Computed values

Compound	Symmetry	System	Method	Ionization energy [eV]
calcium-ferrite-type CaGa2O4	Pnma	(001) surface, ending in O over O and 2 Ga, from the bulk band edges	HSE06	6.3
SrLa2RhO6	P21/c	(10-1) surface, ending in O over O, O and La, from the bulk band edges	r²SCAN	3.8
orthorhombic RbGd2CuSe4 (rubidium gadolinium copper selenide)	Cmcm, No. 63	(011) slab, terminated by Se over Rb and Gd, from the bulk band edges	r2SCAN+rVV10	4.0
AgInAl4Te8	C2	(001) surface, ending in Te over Al, Te, Te and InAl, from the bulk band edges	HSE06	5.4
Ge3Si	P-4m2	(101) surface, ending in 2 Ge over GeSi, from the bulk band edges	HSE06	5.0
triclinic La5Mo2O12 (lanthanum molybdenum oxide)	P1, No. 1	(010) slab, terminated by 2 La over 4 O, from the bulk band edges	r2SCAN+U	2.5
monoclinic Ag3MgF6 (silver magnesium fluoride)	P2_1/c, No. 14	(010) slab, terminated by half a plane of F over half a plane of F, Ag, F, AgMg, F, Ag, 2 F, 2 F and Ag, from the bulk band edges	HSE06	7.8
orthorhombic barium metaniobate	Pbam, No. 55	(100) slab, terminated by O over O and O, from the bulk band edges	HSE06	7.2